a-InGaZnO4 (low density, 4.75 g/cc), O atom (neighbours Zn at 1.98 Å (which has 4 O), Zn at 1.98 Å (4 O), In at 2.05 Å (4 O); 2.66 Å from the defect) at interstitial H (charge -1; as H on metal; nearest metals Ga at 1.6 Å, In at 2.3 Å, Zn at 2.7 Å, Ga at 3.0 Å and Ga at 3.0 Å) by r²SCAN (remark: such values missed their lab check; a learned potential made the glass; usually not the lowest form at this charge; includes a lasting rearrangement of the glass) -> NQCC C_Q for ¹⁷O 4.06 MHz, η (EFG) 0.55